Ti2CN (11-20) [R-3m, No. 166] (9.1 Å film) was studied in DFT-PBE, where its mean nearest-neighbour distance equals 2.062 Å, its z_max − z_min of the slab's atomic positions equals 7.642 Å and its min. internuclear distance equals 2.000 Å.
A (001) film of Ti (about 12 Å thick, with Sb for the outermost Ti) was studied in DFT-PBE, where its mean nearest-neighbour distance equals 2.902 Å, its thickness excluding van der Waals radii equals 10.71 Å and its nearest-neighbour separation between a substitutional atom and the host film equals 3.060 Å.
A free-standing 2D crystal of Sn2HfS5Se [Cm, No. 8] (2 layers) was studied in PBE+D3(BJ), where its mean nearest-neighbour distance equals 2.568 Å, its thickness excluding van der Waals radii equals 9.036 Å and its average interlayer spacing equals 5.912 Å.
zircon-type lutetium(III) phosphate (110) (7.2 Å film) was studied in DFT-PBEsol, where its mean nearest-neighbour distance equals 1.664 Å, its z_max − z_min of the slab's atomic positions equals 6.618 Å and its min. internuclear distance equals 1.539 Å.
Within DFT-PBEsol, the (100) surface of Hf5NbN6 (hafnium niobium nitride) [C2/m, No. 12] (4.7 Å film) is found to have a mean nearest-neighbour distance of 2.166 Å, a z_max − z_min of the slab's atomic positions of 3.020 Å and a min. internuclear distance of 2.128 Å.
The (110) surface of AlAs (aluminium arsenide) (6.1 Å film) was studied in DFT-PBE, where its mean nearest-neighbour distance equals 2.468 Å, its z_max − z_min of the slab's atomic positions equals 4.506 Å and its min. internuclear distance equals 2.453 Å.
The (110) surface of PtPdSi (platinum palladium silicide) [F-43m, No. 216] (8.1 Å film) was studied in DFT-PBE, where its mean nearest-neighbour distance equals 2.440 Å, its z_max − z_min of the slab's atomic positions equals 6.059 Å and its min. internuclear distance equals 2.415 Å.
Within DFT-PBE, CuPt-ordered GaInSb2 (11-20) [R3m, No. 160] (9.1 Å film) is found to have a mean nearest-neighbour distance of 2.726 Å, a z_max − z_min of the slab's atomic positions of 7.719 Å and a min. internuclear distance of 2.672 Å.